DFT results

crystal & system & functional & remark & result \\
\hline
an O vacancy near the interface of amorphous Al2O3 on amorphous SiO2 & 3.2 Å into the amorphous Al2O3 from interface 2, at a site bonded to 3 Al, Fermi level at the VBM of amorphous Al2O3, against O2 molecules & HSE & one site in one model; not checked against measurements & formation energy (charge 0) 6.24 eV; formation energy (charge -1) 11.97 eV \\
adsorbed CHNCH on Pt(111) & - & rev-vdW-DF2 & this method missed its lab check & formation energy (against CH4(g), NH3(g) and H2(g)) 2.95 eV \\
hydrogen interstitial (H_i) in a-In-W-Zn-O with In:W:Zn = 3:1:2 & mean over sites, Fermi level at the conduction band minimum, against ½H$_2$ & HSE06 (relaxed in HSE06) & a learned potential made the glass; not checked against measurements; single trapped electrons weren't searched, and may be lower in hybrids & formation energy (charge +1) -0.34 eV; formation energy (charge -1) -0.34 eV; formation energy (charge -1, counting only the hydride at -1) 0.29 eV \\
single absorbed water molecule (intact H₂O or 2 OH) in bulk amorphous In-Ga oxide, In:Ga = 1:5 & at a site beside a void where it rests at charge 0 as two hydroxyls, with O bonded to Ga at 1.97 Å, Ga at 2.12 Å, and O bonded to Ga at 1.93 Å, In at 2.17 Å, Fermi level at the conduction band minimum, against water vapour & HISS & a learned potential made the glass; not checked against measurements, and a related check on crystals missed; without dispersion; one site in one model & formation energy (charge 0) -0.95 eV \\
HfCp2Cl adsorbed on Hf/N-terminated HfN(100) & - & rev-vdW-DF2 & this method missed its lab check & formation energy (against Hf(s), CH4(g), HCl(g) and H2(g)) 6.39 eV \\
Cu(CH3C(CH2)CH3) adsorbed on Al/Cu-terminated θ-CuAl2(101) & - & RPBE//rev-vdW-DF2 & the same calculation in rev-vdW-DF2 missed its lab check & formation energy (against Cu(s), CH4(g) and H2(g)) 3.61 eV \\
CHNC adsorbed on Co/Si-terminated CoSi2(110) & - & RPBE//rev-vdW-DF2 & the same calculation in rev-vdW-DF2 missed its lab check & formation energy (against CH4(g), NH3(g) and H2(g)) 4.51 eV \\
O-site N near the a-Al$_2$O$_3$/a-InGaZnO$_4$ interface & 2.6 Å into the amorphous Al2O3 from interface 2, at a site bonded to 2 Al, Fermi level at the VBM of amorphous InGaZnO4, against N2 molecules and O2 molecules & r²SCAN & one site in one model; its depth differs with its charge; not checked against measurements & formation energy (charge +1) 4.30 eV \\
O interstitial near the Si(001) interface with HfSiO$_4$ & 0.5 Å into the Si from interface 2, the lower (001) face of Si against HfSiO4, bonded to 3 Si at charge +2, bonded to 2 Si at charge -2, Fermi level at the VBM of Si, against O2 molecules & r²SCAN & one site in one model; not checked against measurements & formation energy (charge 0) -4.00 eV \\
NH$_2$NH adsorbed on a Rh(111) slab already carrying 2.5 Me-amd per nm² & 1.57 nm² cell, Me-amd: N,N'-dimethylacetamidinate & r2SCAN+rVV10//rev-vdW-DF2 & the same calculation in rev-vdW-DF2 missed its lab check on clean surfaces; the slab's lower magnetic state isn't used & formation energy (against NH3(g) and H2(g)) 0.67 eV \\
O interstitial near the o-Hf$_{0.5}$Zr$_{0.5}$O$_2$(100)/a-SiO$_2$ interface & 0.5 Å into the amorphous SiO2 from interface 2, bonded to 1 O + 1 Zr at charge 0, bonded to 1 Hf + 1 Si + 1 Zr at charge -2, Fermi level at the VBM of orthorhombic Hf0.5Zr0.5O2, against O2 molecules & HSE & one site in one model; not checked against measurements & formation energy (charge 0) 2.05 eV; formation energy (charge -2) 5.38 eV \\
Si occupying one C site near the interface between (0001)-oriented 4H-SiC and its Al$_2$O$_3$ overlayer & 0.5 Å into the 4H-SiC from interface 2, the C face, (000-1), of 4H-SiC against Al2O3, at a site bonded to 1 O + 3 Si, Fermi level at the VBM of 4H-SiC, against Si and graphite & HSE & one site in one model; not checked against measurements & formation energy (charge +2) 0.21 eV; formation energy (charge 0) 0.92 eV \\
COOH on the (111) surface of iridium precovered with 2.9 PF$_3$ species per nm² & slab cell with a surface area of 1.03 nm² & rev-vdW-DF2 & this method missed its lab check on clean surfaces & formation energy (against H2O(g), CH4(g) and H2(g)) 0.96 eV; change in adsorption energy from the clean surface (positive if weaker) -0.06 eV \\
MoCl adsorbed on Si-terminated Mo3Si(110) precovered with 5.9 O per nm² & 1.35 nm² cell & rev-vdW-DF2 & this method missed its lab check on clean surfaces & formation energy (against Mo(s), HCl(g) and H2(g)) -0.95 eV; change in adsorption energy from the clean surface (positive if weaker) -0.16 eV \\
cyclo[C(CH$_3$)(NCH$_3$)N(CH$_3$)SiH$_2$] on the mixed Ni/Si-terminated (010) surface of NiSi (b < a < c setting) & - & rev-vdW-DF2 & this method missed its lab check; a bond is so stretched that an adsorbate may be little more than its pieces; some starts fell apart, so it may be short-lived & formation energy (against CH4(g), NH3(g), SiH4(g) and H2(g)) 2.65 eV \\
Pt adatom on Si-precovered (10.1 per nm²), Si-terminated PtSi(011) (axes b < a < c) & slab cell with a surface area of 1.58 nm² & RPBE//rev-vdW-DF2 & the same calculation in rev-vdW-DF2 missed its lab check on clean surfaces; the surface itself rearranges & formation energy (against Pt(s)) -1.16 eV; change in adsorption energy from the clean surface (positive if weaker) -1.57 eV \\
In-site Al near the a-Al$_2$O$_3$/a-In$_3$GaZn$_2$O$_8$ interface & 0.7 Å into the amorphous In3GaZn2O8 from interface 1, at a site bonded to 5 O, Fermi level at the VBM of amorphous In3GaZn2O8, against fcc Al and tetragonal In & HSE & one site in one model; a hybrid's energy for a metal is a doubtful reference; not checked against measurements & formation energy (charge 0) -3.71 eV \\
O vacancy in the vicinity of the a-SiO$_2$/a-Y$_2$O$_3$ interface & site in the amorphous SiO$_2$ film, 5.6 Å off interface 1, CN = 2 (Si), electron chemical potential at the a-Y$_2$O$_3$ VBM, with respect to O$_2$ molecules & HSE & one site in one model; includes a wider rearrangement of the stack; not checked against measurements & formation energy (charge +1) 4.46 eV \\
NH$_2$NH on the (110) surface of molybdenum precovered with 12.5 CO species per nm² & slab cell with a surface area of 1.12 nm² & r2SCAN+rVV10//rev-vdW-DF2 & the same calculation in rev-vdW-DF2 missed its lab check on clean surfaces & formation energy (against NH3(g) and H2(g)) -0.17 eV; change in adsorption energy from the clean surface (positive if weaker) 0.18 eV \\
V_Al near the interfaces of SiO$_2$ on polar-terminated Al$_{0.25}$Ga$_{0.75}$N & 5.9 Å into the Al0.25Ga0.75N from interface 1, the metal face, (0001), of Al0.25Ga0.75N against SiO2, at a site bonded to 4 N, Fermi level at the VBM of Al0.25Ga0.75N, against fcc Al & HSE & one site in one model; a broken-symmetry spin state; a hybrid's energy for a metal is a doubtful reference; not checked against measurements & formation energy (charge +1) 8.76 eV; formation energy (charge 0) 9.31 eV \\
an As vacancy near the interface of Al2O3 on cation-terminated In0.5Ga0.5As(001) & 4.9 Å into the In0.5Ga0.5As from interface 1, the upper cation-terminated (001) face of In0.5Ga0.5As against Al2O3, at a site bonded to 2 Ga + 2 In, Fermi level at the VBM of In0.5Ga0.5As, against grey As & HSE & one site in one model; not converged with the cell's size; not checked against measurements & formation energy (charge +3) 2.67 eV; formation energy (charge +2) 2.70 eV \\
oxygen interstitial (O_i) in a-In-Ga-Zn-O with In:Ga:Zn = 3:2:1 & at a site where it rests at charge 0 as a peroxide ion, with O bonded to In at 2.28 Å, In at 2.43 Å, In at 2.49 Å, and O bonded to In at 2.14 Å, In at 2.20 Å, In at 2.43 Å, Fermi level at the conduction band minimum, against ½O2 & HSE06 (relaxed in HSE06) & a learned potential made the glass; not checked against measurements, and a related check on crystals missed; one site in one model; a lower form of another sort isn't counted & formation energy (charge -1) 0.15 eV \\
substitutional P on an In site near the Al$_2$O$_3$/InP(001) interface with In-terminated InP & 0.9 Å into the InP from interface 1, the upper cation-terminated (001) face of InP against Al2O3, at a site bonded to 2 O + 2 P, Fermi level at the VBM of InP, against black P and tetragonal In & r²SCAN & one site in one model; a charge may be bound only by the small cell; not checked against measurements & formation energy (charge +1) 0.30 eV \\
interstitial O in amorphous In-Ga-Zn oxide (In:Ga:Zn = 2:1:1) & at a site where it rests at charge 0 as a peroxide ion, with O bonded to In at 2.12 Å, In at 2.22 Å, and O bonded to Zn at 2.01 Å, In at 2.16 Å, Fermi level at the conduction band minimum, against ½O2 & HSE & a learned potential made the glass; not checked against measurements, and a related check on crystals missed; one site in one model & formation energy (charge -2) -0.12 eV \\